We ran DFT (r2SCAN) on Ag2GaBO4 (space group P-1) and found that its atomic volume is 12 Å3/atom.
When rhombohedral Ta4Nb2Fe7H3 (space group R32) is calculated with DFT (r2SCAN), the shear modulus of elasticity is 86 GPa and the elastic modulus is 221 GPa.
We ran the RPA on formation and cohesion (on r2SCAN's orbitals) on Rh5BeAl4 (space group P4/mmm) and found that its energy of formation from the elements within the RPA is -1.04 eV atom⁻¹ and its RPA atomization energy per atom is 5.47 eV atom⁻¹.
When a (100)-oriented orthorhombic KLaTc2O6 surface (space group Pmn21) is calculated with DFT (r2SCAN), the surface energy σ is 1.2 J m-2.
When a (110)-oriented cubic Mn3SiB surface (space group Pm-3m) is calculated with DFT (r2SCAN) (remark: perhaps lowered by a distortion), the surface energy σ is 1.3 J m-2.
We ran r2SCAN+rVV10 on Ag4NiTe4 (space group P21/c) and found that its magnetic moment is 0.0 μB/atom.
When La2SbTe2 (space group Ibam) is calculated with r2SCAN+rVV10, the atomic volume is 36 Å3/atom.
We ran r2SCAN+rVV10 on monoclinic BiNbSe4 (space group P2/c) and found that its atomic volume is 27 Å3/atom.